DFT results

Compound, Case, Method, Remark, Instantaneous restoring force experienced by Br at time 14.8 fs [eV/Å], Instantaneous restoring force experienced by Br at time 29.8 fs [eV/Å], Instantaneous restoring force experienced by Br at time 47.8 fs [eV/Å], Instantaneous restoring force experienced by Br at time 65.8 fs [eV/Å], Instantaneous restoring force experienced by Br at time 86.8 fs [eV/Å], Instantaneous restoring force experienced by Br at time 110.8 fs [eV/Å]
"a-HfO2 dosed with 0.8 HBr per nm², starting from the bare surface", "recoil ejection of Br from the surface, outermost Br atom with 1 Br-Hf bond to the surface, 5.534 eV recoil along the outward surface normal, 1.19 nm² cell, 0 K, single trajectory", r2SCAN molecular dynamics, the fragment may still share charge with the slab where its flight was stopped; a learned potential made the glass, 1.87, 1.74, 1.38, 1.05, 0.76, 0.49